DFT results

| Crystal | Symmetry | Case | Method | Remark | Result |
|---|---|---|---|---|---|
| CuAl2-type Fe2B | - | manganese-on-iron substitution, 1 in 16 | DFT-PBEsol | - | average DOS within approximately ±0.4 eV of the Fermi level 0.914 states/eV per atom; spin polarization near EF -0.73 %; total spin magnetic moment of the cell 24.52 μ_B; maximum local spin moment 1.728 μ_B |
| rhombohedral BaSrF4 | R-3m | (11-20) surface, 6.4 Å film | DFT-PBEsol | doubtful: it includes the strain energy of another functional's geometry | surface energy σ 0.5 J/m² |